First-principles data

The (110) surface of Zn2SnO4 (Cmmm) (14.4 Å film) was studied in DFT-LDA, where its conduction band minimum below the vacuum level equals 5.7 eV. Experiment gives Zn2SnO4 (Fd-3m) an electron affinity of 4.1 eV.
The (001) surface of Cs2MoO2S2 (C2/c) (13.1 Å film) was studied in rSCAN, where its conduction band minimum below the vacuum level equals 3.0 eV.
Within HSE06 hybrid DFT, CdHg2Se3(010) (Cc, monoclinic) (6.5 Å film) is found to have a conduction band minimum below the vacuum level of 4.2 eV.
HgZn3S4(11-20) (P3m1, trigonal) (3.9 Å film) was studied in HSE06 hybrid DFT, where its conduction band minimum below the vacuum level equals 3.3 eV.